Computed values

With r2SCAN, we obtain for Ca2Bi2TiTa2O12 (space group Pc) a shear modulus of elasticity of 72 GPa and a tensile modulus of 171 GPa.